Calculated properties

* YAu, (100) film, about 11 Å thick: BEEF-vdW D(E) averaged from about 0.2 eV below to about 0.2 eV above E_F 0.776 states/eV per atom